Simulation summary

Calculations on Pnma YScO3(110) on P42/m La2Pd2O5(110) with r2SCAN+rVV10 yield an ideal work of separation (W_sep) of 1.95 J m-2, a d_min (film–substrate) of 2.21 angstrom and an interface dipole potential step ΔV of 0.46 eV.

With r2SCAN, we obtain for Ru/BP(001) an areal energy density of the interface of 1.25 J m-2.

With r2SCAN+rVV10, we obtain for Fm-3m Rb2PtCl6(110) on Pm-3m RbAu(110) an ideal work of separation (W_sep) of 0.86 J m-2, a d_min (film–substrate) of 2.44 angstrom and an interface dipole potential step ΔV of 2.80 eV.

With r2SCAN with hybrid band edges, we obtain for a-Si₀.₇Ti₀.₃O₂/InP (remark: a learned potential made the glass; this method failed its lab check) a conduction-band offset ΔEc (barrier for electrons) of 2.582 eV and a valence-band offset ΔEv (barrier for holes) of 3.30 eV.